First-principles data

The reaction Si-O + H2O → Si-OH + H-O of one molecule with one Si-O bond in non-crystalline SiO$_2$ (at one 1.65 Å bond picked for a low product, with the attacked Si bonded to 4 O, and the leaving O to 2 Si at an angle of 157° to the bond) was studied in r²SCAN on r²SCAN+rVV10 geometries (remark: the same calculation in r2SCAN+rVV10 missed its lab check on reaction energies; a learned potential made the glass), where its energy change on reaction, starting from the free gas and the gas-free glass (negative when favoured) equals -0.69 eV. The reaction Cl* + H* → HCl(g) (recombinative desorption) at the two atoms of one dimer (Ge-Cl and Ge-H) on otherwise clean Ge(001)-2×1, strained by +1.5% in its plane (2.64 nm² cell) was studied in r²SCAN+rVV10 (remark: not checked against measurements), where its E$_{rxn}$ to fully separated products equals 1.97 eV, its energy of reaction to the adsorbed products (desorption not included) equals 1.64 eV and its desorption energy of the gas-phase product equals 0.33 eV. Within r²SCAN+rVV10, the reaction Si-Si + HF → Si-F + H-Si of one molecule with one Si-Si bond in a-Si:H (10% H, H$_{12}$Si$_{108}$ cell) (at one 2.37 Å bond picked as typical, with the attacked Si bonded to 4 Si, and the leaving Si to 4 Si at angles of 90°, 96° and 116° to the bond) (remark: this method missed its lab check on reaction energies; a learned potential made the glass; some cells of the glass have a lower form) is found to have an energy change on reaction, starting from the free gas and the gas-free glass (negative when favoured) of -0.47 eV. Within r²SCAN+rVV10//rev-vdW-DF2, the conversion of Al(N(CH3)2)3 and RuF5 into Al(N(CH3)2)3F and RuF4 (all adsorbed) on the aluminum-terminated (100) face of RuAl (remark: this method puts whole depositions too far uphill) is found to have a reaction energy E$_{rxn}$, non-interacting separate adsorbates of -2.14 eV. the reaction AlH(CH3)Cl* → Al(CH3)Cl* + H* on Al-terminated θ-CuAl2(001) was studied in rev-vdW-DF2 (remark: this method puts whole depositions too far uphill), where its reaction energy E$_{rxn}$, non-interacting separate adsorbates equals 0.23 eV. Within r²SCAN+rVV10, the etch step (*Si)3Si• + XeF2(g) → (*Si)3SiF + XeF(g) (the dangling bond taking F from XeF2) on Si(111), with one H on each top Si atom (1.15 nm² cell) (remark: not checked against measurements; other bonds change too) is found to have a final-state energy relative to the separated reactants (products still adsorbed) of -6.01 eV. CH$_2$CHCH* → CHCHCH* + H* on the Si-terminated (10$\bar{1}$1) surface of hexagonal MoSi$_2$ was studied in rev-vdW-DF2 (remark: not checked against measurements), where its reaction energy E$_{rxn}$, non-interacting separate adsorbates equals -0.55 eV. Within r²SCAN+rVV10//rev-vdW-DF2, SiCl$_3$CH$_2$CHCH$_2$(ads) → CH$_2$CHCH$_2$(ads) + SiCl$_3$(ads) on IrSi(011) with Si termination, axes b < a < c (remark: not checked against measurements) is found to have a reaction energy E$_{rxn}$, non-interacting separate adsorbates of -1.38 eV. Within rev-vdW-DF2, SiH$_2$Br* dissociation to SiHBr* + H* at the (110) surface of tungsten (remark: not checked against measurements) is found to have a reaction energy E$_{rxn}$, non-interacting separate adsorbates of -0.41 eV. Within r²SCAN+rVV10//rev-vdW-DF2, the surface reaction MoOBr$_4$(ads) → MoBr$_4$(ads) + O(ads) on the Mo/N-terminated (001) plane of β-Mo$_2$N (remark: this method puts whole depositions too far uphill; may include the slab's own magnetism) is found to have a reaction energy E$_{rxn}$, non-interacting separate adsorbates of -0.69 eV. The reaction pyrrole → NC4H4* + H* (by N-H scission) on clean Cu(111) (0.88 nm² cell) was studied in r²SCAN+rVV10 (remark: not checked against measurements), where its adsorbed-product state energy with respect to the isolated reactants (with annealing of the surface) equals -0.85 eV. CH$_2$NH* dissociation to CHNH* and H* on C54-phase TiSi$_2$(131) with mixed Si/Ti termination (indexed with a < b < c) was studied in RPBE//rev-vdW-DF2 (remark: not checked against measurements), where its reaction energy E$_{rxn}$, non-interacting separate adsorbates equals 0.27 eV.